First-principles data

Ag3F4 (I-42d, No. 122); r2SCAN; electric field gradient V_zz at F 7.96 ×10²¹ V/m²; F-site field-gradient asymmetry parameter 0.50
Ca3Pd7In2 (R-3m); r2SCAN; electric field gradient V_zz at In -15.1 ×10²¹ V/m²; In-site field-gradient asymmetry parameter 0.00; magnitude of the In quadrupole coupling constant 282 MHz; highest nuclear quadrupole resonance frequency of indium 46.9 MHz
KCuPuBr5 (C2/c, No. 15); r2SCAN+U; electric field gradient V_zz at K 1.96 ×10²¹ V/m²; K-site field-gradient asymmetry parameter 0.08; magnitude of the K quadrupole coupling constant 2.85 MHz; highest nuclear quadrupole resonance frequency of potassium 1.43 MHz; electric field gradient V_zz at Cu -0.56 ×10²¹ V/m²; Cu-site field-gradient asymmetry parameter 0.72
Mn2VGa (P4/mmm); r2SCAN; electric field gradient V_zz at Mn -1.76 ×10²¹ V/m²; Mn-site field-gradient asymmetry parameter 0.26; magnitude of the Mn quadrupole coupling constant 14.0 MHz; highest nuclear quadrupole resonance frequency of manganese 4.15 MHz; electric field gradient V_zz at V -0.74 ×10²¹ V/m²; V-site field-gradient asymmetry parameter 0.00
VCl2F2 (P2/c, No. 13); r2SCAN+U+rVV10; electric field gradient V_zz at V 10.3 ×10²¹ V/m²; V-site field-gradient asymmetry parameter 0.31; magnitude of the V quadrupole coupling constant 12.9 MHz; highest nuclear quadrupole resonance frequency of vanadium 2.75 MHz; electric field gradient V_zz at Cl 9.23 ×10²¹ V/m²; Cl-site field-gradient asymmetry parameter 0.32
LiGeVTe3 (P21/m); r2SCAN+rVV10; electric field gradient V_zz at Li -0.021 ×10²¹ V/m²; Li-site field-gradient asymmetry parameter 0.99; magnitude of the Li quadrupole coupling constant 0.021 MHz; highest nuclear quadrupole resonance frequency of lithium 0.012 MHz; electric field gradient V_zz at Ge -6.07 ×10²¹ V/m²; Ge-site field-gradient asymmetry parameter 0.32
La2InSb (Cmcm, No. 63); r2SCAN+rVV10; electric field gradient V_zz at In -9.87 ×10²¹ V/m²; In-site field-gradient asymmetry parameter 0.62; magnitude of the In quadrupole coupling constant 184 MHz; highest nuclear quadrupole resonance frequency of indium 29.7 MHz; electric field gradient V_zz at Sb -3.84 ×10²¹ V/m²; Sb-site field-gradient asymmetry parameter 0.10
MgHf2Nb3N6 (C2/m); r2SCAN; electric field gradient V_zz at Mg -0.38 ×10²¹ V/m²; Mg-site field-gradient asymmetry parameter 0.88; magnitude of the Mg quadrupole coupling constant 1.81 MHz; highest nuclear quadrupole resonance frequency of magnesium 0.487 MHz; electric field gradient V_zz at Hf -2.84 ×10²¹ V/m²; Hf-site field-gradient asymmetry parameter 0.88
NiGe14Si17 (Pm, No. 6); r2SCAN; electric field gradient V_zz at Ni 5.78 ×10²¹ V/m²; Ni-site field-gradient asymmetry parameter 0.49; magnitude of the Ni quadrupole coupling constant 22.6 MHz; highest nuclear quadrupole resonance frequency of nickel 11.8 MHz
Ba2Ag3Ga (Imm2, No. 44); r2SCAN; electric field gradient V_zz at Ba -4.55 ×10²¹ V/m²; Ba-site field-gradient asymmetry parameter 0.24; magnitude of the Ba quadrupole coupling constant 26.0 MHz; highest nuclear quadrupole resonance frequency of barium 13.1 MHz; electric field gradient V_zz at Ga 3.71 ×10²¹ V/m²; Ga-site field-gradient asymmetry parameter 0.21
CaRhGa2 (Pnma, No. 62); r2SCAN; electric field gradient V_zz at Ca 2.76 ×10²¹ V/m²; Ca-site field-gradient asymmetry parameter 0.87; magnitude of the Ca quadrupole coupling constant 2.72 MHz; highest nuclear quadrupole resonance frequency of calcium 0.535 MHz; electric field gradient V_zz at Rh 3.96 ×10²¹ V/m²; Rh-site field-gradient asymmetry parameter 0.86
CsInAl2Br8 (R-3); r2SCAN+rVV10; electric field gradient V_zz at Cs -3.27 ×10²¹ V/m²; Cs-site field-gradient asymmetry parameter 0.00; magnitude of the Cs quadrupole coupling constant 0.271 MHz; highest nuclear quadrupole resonance frequency of cesium 0.058 MHz; electric field gradient V_zz at In -0.012 ×10²¹ V/m²; In-site field-gradient asymmetry parameter 0.00
Ba2TeSe (R3m, No. 160); r2SCAN+rVV10; electric field gradient V_zz at Te 1.40 ×10²¹ V/m²; Te-site field-gradient asymmetry parameter 0.00; electric field gradient V_zz at Se -0.70 ×10²¹ V/m²; Se-site field-gradient asymmetry parameter 0.00
Hg2VO3(AsO4) (Cm, No. 8); r2SCAN; electric field gradient V_zz at V 4.52 ×10²¹ V/m²; V-site field-gradient asymmetry parameter 0.33; magnitude of the V quadrupole coupling constant 5.68 MHz; highest nuclear quadrupole resonance frequency of vanadium 1.20 MHz; electric field gradient V_zz at As 9.73 ×10²¹ V/m²; As-site field-gradient asymmetry parameter 0.11
FeTi3Sn2(PO4)6 (P1); r2SCAN+U; electric field gradient V_zz at Fe 17.8 ×10²¹ V/m²; Fe-site field-gradient asymmetry parameter 0.69
K2Zn(SO4)2·6H2O (P2_1/c, No. 14); r2SCAN; electric field gradient V_zz at K 0.67 ×10²¹ V/m²; K-site field-gradient asymmetry parameter 0.70; magnitude of the K quadrupole coupling constant 0.984 MHz; highest nuclear quadrupole resonance frequency of potassium 0.531 MHz; electric field gradient V_zz at Zn -4.05 ×10²¹ V/m²; Zn-site field-gradient asymmetry parameter 0.26
CaZn2WN4 (Pmn21); r2SCAN; electric field gradient V_zz at Ca -3.22 ×10²¹ V/m²; Ca-site field-gradient asymmetry parameter 0.41; magnitude of the Ca quadrupole coupling constant 3.18 MHz; highest nuclear quadrupole resonance frequency of calcium 0.669 MHz; electric field gradient V_zz at Zn 1.86 ×10²¹ V/m²; Zn-site field-gradient asymmetry parameter 0.22
C3H10NBr (P2_1/m, No. 11); r2SCAN+rVV10; electric field gradient V_zz at N -2.37 ×10²¹ V/m²; N-site field-gradient asymmetry parameter 0.02; magnitude of the N quadrupole coupling constant 1.17 MHz; highest nuclear quadrupole resonance frequency of nitrogen 0.883 MHz; electric field gradient V_zz at Br 5.82 ×10²¹ V/m²; Br-site field-gradient asymmetry parameter 0.10
Ca6Ag5Al (Immm); r2SCAN; electric field gradient V_zz at Al 0.63 ×10²¹ V/m²; Al-site field-gradient asymmetry parameter 0.06; magnitude of the Al quadrupole coupling constant 2.23 MHz; highest nuclear quadrupole resonance frequency of aluminum 0.670 MHz
La2Ir4ZnSi3 (P-4m2, No. 115); r2SCAN; electric field gradient V_zz at La -5.61 ×10²¹ V/m²; La-site field-gradient asymmetry parameter 0.63; magnitude of the La quadrupole coupling constant 28.0 MHz; highest nuclear quadrupole resonance frequency of lanthanum 5.74 MHz; electric field gradient V_zz at Zn 1.73 ×10²¹ V/m²; Zn-site field-gradient asymmetry parameter 0.00
RbCeBeSe3 (P2_1/m, No. 11); r2SCAN+rVV10; electric field gradient V_zz at Rb -2.72 ×10²¹ V/m²; Rb-site field-gradient asymmetry parameter 0.15; magnitude of the Rb quadrupole coupling constant 8.78 MHz; highest nuclear quadrupole resonance frequency of rubidium 4.41 MHz; electric field gradient V_zz at Be -0.36 ×10²¹ V/m²; Be-site field-gradient asymmetry parameter 0.24
Rh5CuZn6 (Immm, No. 71); r2SCAN; electric field gradient V_zz at Cu -0.89 ×10²¹ V/m²; Cu-site field-gradient asymmetry parameter 0.09; magnitude of the Cu quadrupole coupling constant 4.75 MHz; highest nuclear quadrupole resonance frequency of copper 2.38 MHz
CuInP2Se6 (CIPSe) (P-31c, No. 163); r2SCAN+rVV10; electric field gradient V_zz at Cu -1.84 ×10²¹ V/m²; Cu-site field-gradient asymmetry parameter 0.00; magnitude of the Cu quadrupole coupling constant 9.80 MHz; highest nuclear quadrupole resonance frequency of copper 4.90 MHz; electric field gradient V_zz at In -1.36 ×10²¹ V/m²; In-site field-gradient asymmetry parameter 0.00
AgPbAsO4 (P-1, No. 2); r2SCAN; electric field gradient V_zz at Ag -16.2 ×10²¹ V/m²; Ag-site field-gradient asymmetry parameter 0.56; electric field gradient V_zz at Pb -19.1 ×10²¹ V/m²; Pb-site field-gradient asymmetry parameter 0.58; electric field gradient V_zz at As -1.03 ×10²¹ V/m²; As-site field-gradient asymmetry parameter 0.67
TiGeSe4 (Cmc21); r2SCAN+rVV10; electric field gradient V_zz at Ti -3.03 ×10²¹ V/m²; Ti-site field-gradient asymmetry parameter 0.03; magnitude of the Ti quadrupole coupling constant 18.1 MHz; highest nuclear quadrupole resonance frequency of titanium 3.87 MHz; electric field gradient V_zz at Ge -12.6 ×10²¹ V/m²; Ge-site field-gradient asymmetry parameter 0.19
La4Cu2O (I4/mmm, No. 139); r2SCAN; electric field gradient V_zz at Cu 7.17 ×10²¹ V/m²; Cu-site field-gradient asymmetry parameter 0.00; magnitude of the Cu quadrupole coupling constant 38.2 MHz; highest nuclear quadrupole resonance frequency of copper 19.1 MHz; electric field gradient V_zz at O 3.19 ×10²¹ V/m²; O-site field-gradient asymmetry parameter 0.00
Pd3CuZn2 (P4/mmm, No. 123); r2SCAN; electric field gradient V_zz at Cu 0.33 ×10²¹ V/m²; Cu-site field-gradient asymmetry parameter 0.00; magnitude of the Cu quadrupole coupling constant 1.76 MHz; highest nuclear quadrupole resonance frequency of copper 0.882 MHz; electric field gradient V_zz at Zn -0.87 ×10²¹ V/m²; Zn-site field-gradient asymmetry parameter 0.00
KBa2InI6 (R3, No. 146); r2SCAN+rVV10; electric field gradient V_zz at K 0.41 ×10²¹ V/m²; K-site field-gradient asymmetry parameter 0.00; magnitude of the K quadrupole coupling constant 0.605 MHz; highest nuclear quadrupole resonance frequency of potassium 0.302 MHz; electric field gradient V_zz at In 0.78 ×10²¹ V/m²; In-site field-gradient asymmetry parameter 0.00
TiRuIr6 (P4/mmm); r2SCAN; electric field gradient V_zz at Ti -0.27 ×10²¹ V/m²; Ti-site field-gradient asymmetry parameter 0.00; magnitude of the Ti quadrupole coupling constant 1.63 MHz; highest nuclear quadrupole resonance frequency of titanium 0.349 MHz; electric field gradient V_zz at Ru 3.06 ×10²¹ V/m²; Ru-site field-gradient asymmetry parameter 0.00
Rh6PtZn (C2/m); r2SCAN; electric field gradient V_zz at Zn -0.51 ×10²¹ V/m²; Zn-site field-gradient asymmetry parameter 0.57; magnitude of the Zn quadrupole coupling constant 1.49 MHz; highest nuclear quadrupole resonance frequency of zinc 0.424 MHz
SrLa3NiCoO8 (Pm, No. 6); r2SCAN+U; electric field gradient V_zz at Sr -3.95 ×10²¹ V/m²; Sr-site field-gradient asymmetry parameter 0.04; magnitude of the Sr quadrupole coupling constant 29.2 MHz; highest nuclear quadrupole resonance frequency of strontium 4.86 MHz; electric field gradient V_zz at Ni 3.34 ×10²¹ V/m²; Ni-site field-gradient asymmetry parameter 0.02
Ba2MoF8 (C2/m, No. 12); r2SCAN+U; electric field gradient V_zz at Ba 11.3 ×10²¹ V/m²; Ba-site field-gradient asymmetry parameter 0.06; magnitude of the Ba quadrupole coupling constant 64.8 MHz; highest nuclear quadrupole resonance frequency of barium 32.4 MHz; electric field gradient V_zz at Mo -13.5 ×10²¹ V/m²; Mo-site field-gradient asymmetry parameter 0.81